{"formula": "K₂NiPdF₆", "sg": "No. 31", "xc": "r2SCAN+U", "calculated band gap [eV]": 2.00}
{"formula": "TlMnZrF₇", "sg": "No. 63", "xc": "PBE", "net magnetic moment [μB/atom]": 0.00}